crystal, symmetry, method, mean distance from the Al site to its 4 nearest neighbours [Å]
Al2PAs, C2, PBE, 2.432
ordered AlAs0.25Sb0.5P0.25, "Pm, monoclinic", r2SCAN, 2.550
InAl5P6, "Cm, monoclinic", r2SCAN, 2.382
Al3P2As, Cc, PBEsol, 2.399